Computed values

With LAK on r²SCAN geometries, we obtain for an O atom (bonded to 1 In, 1 Ga and 2 Zn; 2.91 Å from the defect) at interstitial H (charge -1; as a hydroxyl; nearest metals Ga at 2.4 Å, Zn at 2.7 Å, Ga at 2.9 Å, In at 3.1 Å and In at 3.2 Å) in In-Ga-Zn oxide (amorphous, 1:3:2 metal atomic ratio) (remark: such values missed their lab check; a learned potential made the glass; metals trap two of the electrons, and in HSE06 such forms are almost never as stable as charge +1; includes a lasting rearrangement of the glass) a ¹⁷O quadrupolar coupling constant C_Q of -2.36 MHz.
With transition-state theory on optB88-vdW//r²SCAN+rVV10, we obtain for the reaction HfCp(NMe2)3 → C11H22HfN3* + H* (by C-H scission; HfCp(NMe2)3 = (cyclopentadienyl)tris(dimethylamido)hafnium) at a full inhibitor layer of pivalic acid (bound by tBuCOOH → C5H9O2* + ½ H2; 3.4 per nm²) on clean copper (111) surface (at a gas pressure of 10 Pa, in a 1.48 nm² simulation cell) (remark: not checked against measurements; an unconfirmed saddle; the inhibitors move aside, over an unknown barrier; with estimated vibrations) an Arrhenius activation energy at 250 °C, relative to the adsorbed state of 1.51 eV, a base-10 logarithm of the unimolecular rate constant from the adsorbed state in s⁻¹ at 250 °C of -1.8 and a log10 of the reaction probability at 250 °C of -13.9.
With r2SCAN meta-GGA, we obtain for an ordered alloy formed by replacing 1 out of every 8 Ga atoms with Ge in gallium arsenide [F-43m] (charge-neutral Ga7GeAs8 cell with F-43m symmetry, under [111] uniaxial tensile stress, remaining stresses zero) a volume change at 15% tensile strain of 10.0 %, a volume change at 16.7% tensile strain of 11.5 %, a volume change at 17.5% tensile strain of 12.3 %, a volume change at 18.8% tensile strain of 13.5 % and a volume change at 20% tensile strain of 14.7 %.
With GGA-PBEsol, we obtain for perovskite-type SrTiO3 in which calcium replaces 4 of the strontium atoms in 8 formula units (one quasi-random cell, stress-free, space group Pmm2, pseudocubic axes a ≤ b ≤ c, single domain at 0 K and fixed strain) (remark: the same calculation in r2SCAN+rVV10 missed its lab check; the perovskite cell's tilts and polarity may come from its cation order; the cell is polar, so this may be a frozen ferroelectric's response; omits the quantum motion that keeps real SrTiO3 non-polar) a b-axis relative permittivity between −1 and +1 MV/cm of 184, a P_ind along b at 1 MV/cm of 16.22 μC/cm² and an energy-storage density W at E = 1 MV/cm (E ∥ b) of 6.23 J/cm³.
Calculations on a zinc vacancy neighboring an oxygen vacancy in wurtzite zinc oxide [P63mc] (spin-1/2 center with charge +1 and roughly C1 symmetry) with DD-PBE0 on HSE06 geometries yield a net spin magnetization summed over all O sites of 0.98 electrons and a net spin magnetization summed over all Zn sites of 0.02 electrons.
Calculations on the gas-phase dissociative electron attachment e⁻ + GeMe2Et → GeMeEt + CH3⁻ with B2GP-PLYP-D3(BJ)//ωB97X-D3(BJ) (remark: not checked against measurements) yield a thermochemical onset at 0 K of 2.10 eV.
Calculations on rutile TiO2 with 1 Al for Ti and 1 P for Ti in 8 formula units (lowest arrangement found, stress-free, space group P1, the ideal rutile cell's axes a ≤ b) with GGA-PBEsol (remark: not checked against measurements) yield a lattice parameter along the a axis of 4.567 angstrom, a b-axis length of 4.627 angstrom, a unit-cell edge length c of 2.927 angstrom, a cell volume per formula unit of 30.90 Å³ and a greatest deviation of any interaxial angle from 90° of 1.7 deg.
Calculations on interstitial F at the asymmetric 70° grain boundary (10 -6 -4 1)/(8 -6 -2 -9) in hcp Ru (site ranked 42 of 79 from the most stable by a learned potential, 0.99 solute atoms per nm²) with PBEsol + Landauer transport (remark: the same calculation in r2SCAN missed its lab check on pure metals' clean boundaries; it moved off that site as it relaxed) yield a ΔRA relative to the clean boundary of 0.152 fΩ m², an area-specific resistance of 0.914 fΩ m², a mean electron reflection probability for incidence from the (10 -6 -4 1) grain of 56.3 %, a mean electron reflection probability for incidence from the (8 -6 -2 -9) grain of 61.6 % and a Landauer conductance per unit area of 0.6448 ×10¹⁵ S/m².